{"compound": "rhombohedral HgGa2Si6Se2", "space_group": "R-3m", "method": "HSE06 with spin-orbit coupling where it matters, at 300 K", "n-type DOS effective mass m_d* at the HSE06 level [m_0]": 1.84}
{"compound": "trigonal BeGaAsTe", "space_group": "P3m1", "method": "HSE06 with spin-orbit coupling where it matters, at 300 K", "n-type DOS effective mass m_d* at the HSE06 level [m_0]": 0.12}
{"compound": "orthorhombic InSbS3", "space_group": "Pnma", "system": "carriers: electrons", "method": "HSE06 with spin-orbit coupling where it matters, at 300 K", "n-type DOS effective mass m_d* at the HSE06 level [m_0]": 0.86}
{"compound": "trigonal BeGaNS", "space_group": "P3m1", "method": "HSE06 with spin-orbit coupling where it matters, at 300 K", "n-type DOS effective mass m_d* at the HSE06 level [m_0]": 0.42}